r²SCAN gives TiMo2N3 (space group P-3m1) an average volume per atom of 9.8 Å³/atom.